According to HSE06 with spin–orbit coupling, positive charge carriers (holes) in YWN3 (C2/c) has a Seebeck coefficient α for a doping density of 1e+18/cm³ at 900 K of 720 μV/K, a Seebeck coefficient α for a doping density of 1e+19/cm³ at 900 K of 522 μV/K, a Seebeck coefficient α for a doping density of 1e+20/cm³ at 900 K of 328 μV/K and a Seebeck coefficient α for a doping density of 1e+21/cm³ at 900 K of 166 μV/K.

According to HSE06 with spin–orbit coupling, holes in Cu2ZnSiTeSe3 (Cm) has a Seebeck coefficient α for a doping density of 1e+18/cm³ at 900 K of 669 μV/K, a Seebeck coefficient α for a doping density of 1e+19/cm³ at 900 K of 473 μV/K, a Seebeck coefficient α for a doping density of 1e+20/cm³ at 900 K of 289 μV/K and a Seebeck coefficient α for a doping density of 1e+21/cm³ at 900 K of 143 μV/K.

According to HSE06 with spin–orbit coupling, mobile electrons in C4H5AgN2 (P2_1/c) has a Seebeck coefficient α for a doping density of 1e+18/cm³ at 900 K of -762 μV/K, a Seebeck coefficient α for a doping density of 1e+19/cm³ at 900 K of -564 μV/K, a Seebeck coefficient α for a doping density of 1e+20/cm³ at 900 K of -365 μV/K and a Seebeck coefficient α for a doping density of 1e+21/cm³ at 900 K of -165 μV/K.

According to r2SCAN with spin–orbit coupling, positive charge carriers (holes) in LaCuO2 (P6_3/mmc) has a Seebeck coefficient α for a doping density of 1e+18/cm³ at 900 K of 915 μV/K, a Seebeck coefficient α for a doping density of 1e+19/cm³ at 900 K of 717 μV/K, a Seebeck coefficient α for a doping density of 1e+20/cm³ at 900 K of 518 μV/K and a Seebeck coefficient α for a doping density of 1e+21/cm³ at 900 K of 320 μV/K.